Computed values

| crystal | space group | case | method | remark | result |
|---|---|---|---|---|---|
| amorphous silicon oxycarbide with 9% C and no H (modelled as Si42C10O64) | - | reaction Si-C + NH3 → Si-NH2 + H-C of one molecule with one Si-C bond, at one 1.96 Å bond picked for a low product, with the attacked Si bonded to 3 O and 1 C, and the leaving C to 4 Si at angles of 105°, 106° and 127° to the bond, at the transition state | r²SCAN+rVV10 | the glass is a bond-switching model; the highest of 3 saddles; a higher saddle may lie on the way | imaginary wavenumber with the rest of the glass held still 394 cm-1; distance from the attacked Si to the leaving C 3.15 Å; distance from the attacked Si to the molecule's N 1.74 Å; distance from the molecule's N to the transferred H 1.16 Å; distance from the leaving C to the transferred H 1.85 Å |
| gas-phase reaction cyclo[C(CH2CH3)(SiH3)CHCHCHCH] → cyclo[CH(CH2CH3)CHCHCHCH] + SiH2 | - | - | PBE0-D3(BJ) | the same calculation in ωB97M-V missed its lab check on main-group barriers | activation enthalpy at 298 K (one step) 265.1 kJ/mol; activation entropy at 298 K and 1 bar (one step) 13 J/(mol K) |
| gas-phase dipolar dissociation e⁻ + Zr(NH2) → Zr⁺ + NH2⁻ + e⁻ | - | - | PBE0-D3(BJ)//ωB97X-D3(BJ) | not checked against measurements; a ground state's spin is unsure; an atom's spin-orbit lowering may be too small | thermochemical threshold energy at 0 K 9.79 eV |
| hydroxylated α-cristobalite SiO2(101) (single silanols, 4.9 OH/nm²) | - | C atom (in C6H14NSi; bonded to 2 H and 2 C; one of 2 alike) of the adsorbed product of the step O-H* + SiMe3(NC4H8) → O-SiMe2(NC4H8)* + CH4, adsorbed at an areal density of 0.61/nm² | PBEsol ΔSCF on r²SCAN+rVV10 geometries | not checked against measurements; the product may have lower forms | core-level C 1s binding-energy shift (relative to C bonded to 2 H and 2 C in gaseous SiMe3(NC4H8)) -0.04 eV |
| freestanding (111)-oriented Hf0.5Zr0.5O2 thin film 5 cation layers thick, cut from the ferroelectric orthorhombic Pca2_1 phase | - | polar c axis, layer-by-layer Hf/Zr ordering, 2 adsorbed H2O per face per 45 Å² surface unit cell | r²SCAN+rVV10 | the same calculation in HSE06 missed its lab check; sensitive to the arrangement of H; the k-mesh can miss a band edge | ionisation energy (from the bulk band edge, polarization's positive face) 6.49 eV; ionisation energy (from the bulk band edge, polarization's negative face) 7.92 eV |
| gas-phase dissociative electron attachment e⁻ + Ti(OEt)4 → Ti(OEt)3 + OEt⁻ | - | - | ωB97M-V//ωB97X-D3(BJ) | not checked against measurements | thermochemical threshold energy at 0 K 2.30 eV |
| yttrium–silicon co-doped tetragonal HfO2 (P42/nmc), on 12.5% and 6.25% of cation sites respectively, with 3.12% of O sites vacant as compensation | - | zero external stress, random alloy modelled by one Hf26Y4Si2O62 SQS | DFT-HSE06 | the same calculation in r2SCAN+rVV10 missed its lab check; the tetragonal cell is distorted, and is tetragonal only on average; the cell is held, and may deform if free | mean static permittivity (at fixed strain) 28.2; lowest principal static permittivity (at fixed strain) 21.8; middle principal static permittivity (at fixed strain) 26.8; highest principal static permittivity (at fixed strain) 36.0 |
| the reaction Ir(EtCp)(cod)* → Ir(cod)* + (EtCp)* on Ir(211) | - | cod: 1,5-cyclooctadiene | r²SCAN+rVV10//rev-vdW-DF2 | this method puts whole depositions too far uphill | reaction energy (each species adsorbed separately) -1.70 eV |
| Si(NH2)3-NHSiF3 + H3O⁺ acid hydrolysis reaction in water (Si–N cleavage, silicon nitride cluster model) | - | with 3 extra explicit water molecules and 1 M etchant, via an associative route | ωB97M-V/SMD//B3LYP-D4 | this method missed its lab check | Gibbs energy of the reactant complex relative to the separated reactants (25 °C) -16.9 kJ/mol; Gibbs energy of the first intermediate relative to the separated reactants (adduct, 25 °C) -21.6 kJ/mol; Gibbs energy of the second transition state relative to the separated reactants (3 H transfers, 25 °C) -4.3 kJ/mol; Gibbs energy of the second intermediate relative to the separated reactants (adduct, 25 °C) -67.2 kJ/mol; Gibbs energy of the third transition state relative to the separated reactants (Si-O forms, 25 °C) -18.9 kJ/mol; Gibbs energy of the third intermediate relative to the separated reactants (adduct, 25 °C) -32.2 kJ/mol |
| freestanding (101)-oriented HfO2 thin film 8 cation layers thick, cut from the ferroelectric orthorhombic Pca2_1 phase | - | polar axis: c, biaxial strain: -3%, adsorbates per 34 Å² cell: 1 OH⁻ (positive face) + 1 H⁺ (negative face) | r²SCAN+rVV10 | not checked against measurements | mean cation Bader charge in cation layer 7 (counted from the polarization's positive face) 2.64 e; mean cation Bader charge in cation layer 8 (counted from the polarization's positive face) 2.59 e |
| the gas-phase reaction Ru(C2H5)Cp(CO)2 + Si(NH2)4 → Ru(NH2)Cp(CO)2 + Si(NH2)3(CH2CH3) | - | second reactant: a molecular model of an amino group; surface modeled: silicon nitride | ωB97M-V//ωB97X-D3(BJ) | another of the model's groups binds in the highest saddle, which may lie too low | Eckart tunneling factor at the highest transition state (100 °C) 1; Eckart tunneling factor at the highest transition state (200 °C) 1; Eckart tunneling factor at the highest transition state (300 °C) 1; Eckart tunneling factor at the highest transition state (400 °C) 1 |
| substitutional fluorine impurity (F_O) in an amorphous oxide of In and Ga in the atomic ratio 3:1 | - | charge -1, as a fluoride ion, with two electrons trapped near it, with F bonded to In at 2.17 Å, In at 2.28 Å, In at 2.33 Å | DFT-r2SCAN | a learned potential made the glass; in a larger cell the conduction band may take its electrons | highest harmonic wavenumber of the defect's atoms, with the host held 346 cm-1; Bader charge of that F -0.82 e |
| the reaction 13/6 NbSi2(s) + Nb(CH3O)5(g) → 5/2 SiO2(s) + 19/6 NbC(s) + 11/6 SiC(s) + 15/2 H2(g) | - | - | rev-vdW-DF2 | this method missed its lab check, putting depositions too far uphill | electronic reaction energy -8.63 eV; reaction free energy with each gas at 1 bar (200 °C) -12.94 eV; reaction free energy with each gas at 1 bar (300 °C) -13.51 eV; reaction free energy with each gas at 1 bar (400 °C) -14.09 eV |
| gas-phase protolysis WH2Cp2 + HCl → WH2CpCl + CpH | - | - | ωB97X-D3(BJ) | - | activation entropy at 298 K and 1 bar (from separated reactants, singlet path) -139.6 J/(mol K); zero-point contribution to the activation enthalpy (from separated reactants, singlet path) 14.0 kJ/mol |
| bare Si(100), with buckled dimers (p(2×2)) | - | one impact of a neutral 35 eV Ar atom, incident along the normal, aimed at a point 0.1 Å from the highest Si atom, on a line that passes 0.10 Å from Si at the top and 1.82 Å from Si 1.4 Å below the top, slab at 0 K, depths below the host's highest atom, negative above it | r²SCAN molecular dynamics | one trajectory, not a mean | kinetic energy of the slab (at 434.8 fs) 6.57 eV |
| gaseous MgMe(OH) | - | name: hydroxo(methyl)magnesium | ωB97X-D3(BJ) | - | zero-point energy 1.271 eV; lowest harmonic wavenumber 122 cm-1; highest harmonic wavenumber 4084 cm-1 |
| wurtzite GaN with Mg on 2.08% of the cation sites and O on 2.08% of the anion sites | - | zero external stress, random alloy modelled by one Ga47MgN47O SQS | DFT-PBEsol | not checked against measurements | electromechanical coupling kt² 1.6 % |
| amorphous InGaZnO4 of low density (4.75 g/cm³) | - | Zn atom (bonded to 4 O; 2.57 Å from the defect) at interstitial H (charge +1; as a hydroxyl; nearest metals Zn at 2.5 Å, In at 2.6 Å, Zn at 2.6 Å, In at 2.8 Å and In at 3.0 Å) | HSE06 on r²SCAN geometries | such values missed their lab check; a learned potential made the glass | quadrupole coupling C_Q of ⁶⁷Zn -24.1 MHz |
| 180° domain wall on the (10-10) plane in wurtzite CuI | - | IDB* (zigzag) inversion domain wall, biaxial strain +3% normal to the polar axis | r²SCAN+rVV10 | not checked against measurements | wall energy 34.6 mJ/m²; barrier for the whole wall to move one step 106.6 mJ/m²; change in polarization across the wall 49.4 μC/cm² |
| Y_Mo in free-standing monolayer 2H-MoSe2 | - | - | r²SCAN+rVV10 | a lower bound, as the guest's own compounds aren't counted; not checked against measurements | formation energy when neutral (Mo-rich, with Y from hcp Y) 0.11 eV; formation energy when neutral (Se-rich, with Y from hcp Y) -1.94 eV |
| a C dangling bond (backed by three Si) near the interface of Al2O3 on 4H-SiC(0001) | - | 1.0 Å into the 4H-SiC from interface 2, the C face, (000-1), of 4H-SiC against Al2O3 | TASK | one site in one model; the same calculation in HSE06 failed its lab check | effective correlation energy U (charge 0) 1.35 eV |
| Mo(110), with half a layer of O in threefold hollows (2×1), after adsorbing 10.7 F per nm² | - | reaction HF(g) → F(surface) + 1/2 H2(g), 1.12 nm² cell | RPBE//r²SCAN+rVV10 | r2SCAN+rVV10 missed its lab check; a rebuilt layer, which a real surface needn't reach | mean reaction energy (from zero up to this coverage) -0.32 eV |
| KCu4Se3 | P4/mmm | r2SCAN structure | DFT-r2SCAN | - | product ρλ of resistivity and mean free path (constant mean free path, along a) 23.8 ×10⁻¹⁶ Ω m²; product ρλ of resistivity and mean free path (constant mean free path, along c) 110 ×10⁻¹⁶ Ω m²; product ρλ of resistivity and mean free path (constant mean free path, from the conductivity's mean over directions) 32.2 ×10⁻¹⁶ Ω m² |
| ALD surface step NH3* + O* → NH2* + OH* on Rh(111) with 9.9 nm⁻² of preadsorbed O | - | A = 1.01 nm² | rev-vdW-DF2 | this method missed its lab check on clean surfaces' barriers; the layer rearranges into a higher form than its reference, and a lower one may exist; the search may have missed a lower arrangement of the layer | activation barrier from the separately adsorbed reactants 1.31 eV; reverse activation barrier from the separately adsorbed products 0.68 eV; energy of the transition state less that on the clean surface, both relative to the gas 1.61 eV |
| hexagonal lanthanum sesquioxide | - | V(O), charge 0, on the O site with 6 La at 2.73 Å, atom: O with 4 La at 2.34 to 2.44 Å, 5.1 Å from the defect | r²SCAN ΔSCF | such values missed their lab check | core-level O 1s binding-energy shift (relative to the same site in the perfect crystal) 0.04 eV; core-level O 1s binding-energy shift (relative to the mean over O's sites in the perfect crystal) 0.17 eV; initial-state part of the O 1s shift (relative to the same site in the perfect crystal) 0.06 eV; final-state (screening) part of the O 1s shift (relative to the same site in the perfect crystal) -0.02 eV |
| cerium-doped HfO2, antipolar orthorhombic phase (Pbca), dopant concentration 9.38% of cation sites | - | zero external stress, random alloy modelled by one Hf29Ce3O64 SQS | r²SCAN+rVV10 | - | volume per cation site 33.64 Å³ |
| NH3(ad) on a Ru(0001) slab preloaded with 2.5 acac ligands per nm² | - | 1.59 nm² cell, acac: acetylacetonate | r²SCAN+rVV10//rev-vdW-DF2 | the same calculation in rev-vdW-DF2 missed its lab check on clean surfaces | adsorption energy (negative if bound) -1.48 eV |
| gaseous Si(SiH3)F3 | - | name: trifluoro(silyl)silane | CCSD(T)//ωB97X-D3(BJ) | not checked against measurements; the ion is at best metastable | adiabatic electron affinity -0.11 eV; anion vertical detachment energy 1.39 eV |
| amorphous In-Zn oxide (In:Zn = 1:1) | - | In atom (bonded to 6 O; 2.67 Å from the defect) at interstitial H (charge -1; as a hydroxyl; nearest metals In at 2.3 Å, In at 2.7 Å, Zn at 2.8 Å, In at 2.8 Å and Zn at 3.0 Å) | LAK on r²SCAN geometries | such values missed their lab check, which had only other elements; a learned potential made the glass; it may ionize in a larger cell; metals trap two of the electrons, and in HSE06 such forms are almost never as stable as charge +1; includes a lasting rearrangement of the glass | quadrupole coupling C_Q of ¹¹⁵In -108 MHz |
| amorphous Al2O3 with 7.2 OH per nm² | - | reaction [CH3O3S]* + MoCl5 → Cl* + [CH3O3S]MoCl4 at a full inhibitor layer of methanesulfonic acid (bound by MeSO3H + OH* → CH3SO3* + H2O; 3.6 per nm²), less one molecule per cell,, 1.11 nm² cell | optB88-vdW//r²SCAN+rVV10 | not checked against measurements; one patch of a glass that a learned potential made; the slab has a lower form | reaction energy (from the separated reactants to the separated products) 0.67 eV |
| gas-phase ion-pair dissociation e⁻ + SnO2 → SnO⁺ + O⁻ + e⁻ | - | - | PBE0-D3(BJ)//ωB97X-D3(BJ) | not checked against measurements | thermochemical threshold energy at 0 K 10.41 eV |
| the gas-phase dissociative ionization e⁻ + ZrCpH2 → ZrH2 + Cp⁺ + 2 e⁻ | - | - | B2GP-PLYP-D3(BJ)//ωB97X-D3(BJ) | not checked against measurements | thermochemical threshold energy at 0 K 13.04 eV |